Compound, Space group, Functional, Remark, Result
CS₂, "P6₃/mmc, hexagonal", TM, -, density of states within about 0.2 eV of the Fermi energy 0.559 states/eV per atom
YCu₂Sb, "P6₃/mmc, hexagonal", hybrid DFT (HSE06), doubtful: it includes the strain energy of another functional's geometry, ΔEf -0.60 eV/atom